Formula	System	Functional	Remark	Result
otherwise H-covered Si(001)-2×1 with rebonded SB steps	reaction SiF4(g) → SiF3* + F* (dissociative adsorption) at two neighbouring rebonded atoms at a step's foot (bare Si and bare Si), 4.73 nm² cell	HSE06-D3(BJ)//r²SCAN+rVV10	not checked against measurements	adsorption energy before reaction (negative if bound) 0.06 eV; reaction energy from separated reactants to product -2.20 eV
hydroxylated α-cristobalite SiO<sub>2</sub>(101) (4.9 OH/nm², single silanols)	etch step (*O)3SnF + HF(g) → (*O)2SnF2···*OH (HF adding across the Sn-O back bond; Sn in place of the reacting Si atom), 1.63 nm² supercell	r²SCAN+rVV10	not checked against measurements; a lower adsorbed state, with the proton already passed, may exist	reactant adsorption energy (negative if bound) -0.70 eV
bilayer-stepped 4H-SiC(000-1), otherwise H-saturated	reaction NH3(g) → NH2* + H* (dissociative adsorption) at two neighbouring atoms of a step's edge (bare Si and bare Si), surface cell area 2.62 nm²	HSE06-D3(BJ)//r²SCAN+rVV10	not checked against measurements; a structure isn't fully relaxed; its electronic state is in doubt	adsorption energy before reaction (negative if bound) -1.31 eV; reaction energy from separated reactants to product -3.62 eV
clean anatase TiO<sub>2</sub>(001)	etch step *TiF + HF(g) → *TiF-F + H (on 1 OH) (HF splitting its H-F bond; once the site has reacted with 1 HF), surface unit cell of 1.28 nm²	ωB97M-V//r²SCAN+rVV10	not checked against measurements	adsorption energy before reaction (negative if bound) -0.71 eV; reaction energy relative to the separated reactants -0.92 eV
clean Si(001)-(2×1) with one top-layer Ge neighbour that is not bonded to the reaction site, at the nearest like site	reaction GeH4(g) → GeH3* + H* (dissociative adsorption) at the two atoms of one dimer (bare Si and bare Si), surface cell area 2.36 nm²	rev-vdW-DF2//r²SCAN+rVV10	not checked against measurements	adsorption energy before reaction (negative if bound) -0.47 eV; reaction energy from separated reactants to product -2.15 eV
surface-chlorinated monoclinic HfO<sub>2</sub>(-111) (Cl coverage: 9.2 atoms/nm²)	ligand transfer Cl* + Hacac → acac* + HCl, which hands acac to a top Hf atom (originally bonded to 4 O and 3 Cl), surface unit cell of 1.31 nm²	RPBE//r²SCAN+rVV10	not checked against measurements; includes the strain of a crowded layer	adsorption energy before reaction (negative if bound) 0.30 eV
otherwise chlorine-covered germanium (001)-(2×1) surface	reaction B2H6(g) → BH3* + BH3(g) (dissociative adsorption) at the two atoms of one dimer (bare Ge and bare Ge), surface cell area 2.56 nm²	HSE06-D3(BJ)//r²SCAN+rVV10	not checked against measurements	adsorption energy before reaction (negative if bound) -0.59 eV; reaction energy from separated reactants to separated products 0.72 eV
hydroxylated α-Al2O3(0001), with 15.3 bridging OH per nm²	reaction O-H* + Zr(NEtMe)4 → O-Zr(NEtMe)3* + HNEtMe (first ligand exchange), 1.37 nm² cell	r²SCAN+rVV10	not checked against measurements	adsorption energy before reaction (negative if bound) -1.37 eV; reaction energy ΔE, separated reactants → separated products, at the most favorable site found -2.20 eV; reaction energy to the adsorbed product state, referenced to the separated reactants, before desorption -0.91 eV
clean Cu<sub>2</sub>O(111) slab	ligand transfer O* + SF4 → O-SF3* + F*, which hands F to a top Cu atom (originally bonded to 1 O), surface unit cell of 1.24 nm²	HSE06-D3(BJ)//r²SCAN+rVV10	not checked against measurements	adsorption energy before reaction (negative if bound) -0.94 eV; ΔE (separated reactants → product, best site) -0.84 eV
β-Si<sub>3</sub>N<sub>4</sub>(0001) with a mixed termination of 6.0 OH nm⁻² and 6.0 NH nm⁻²	etch step (*N)2(*NH)Si(OH) + HF(g) → (*N)(*NH)SiF(OH) + *NH (HF breaking the Si-N back bond (to *N)), 1.50 nm² supercell	HSE06-D3(BJ)//r²SCAN+rVV10	not checked against measurements; the surface is metastable, as it has a lower form	reactant adsorption energy (negative if bound) -0.47 eV; product energy relative to the separated reactants 0.05 eV; reaction energy ΔE at the best site identified (product minus isolated reactants) -0.16 eV